crystal; space group; case; theory; remark; result
dehydroxylated pyrophyllite (Al2Si4O11); P-1; +2.25% biaxial strain in the (001) plane; SevenNet-0+D3(BJ) (machine-learned potential); without LO-TO splitting; ω_max(Γ) 1049 cm⁻¹
Al4AsSe3; I4/mmm; on the lattice of Al4AsS3; HSE06; -; frequency of the lowest Γ-point optical mode (negative values denote imaginary frequencies) 88.85 cm⁻¹